Simulation summary

Calculations on Y6BiO12 [R-3] with hybrid DFT (HSE06) (remark: without LO-TO splitting) yield a highest-frequency Γ mode without LO–TO splitting of 651 cm^-1.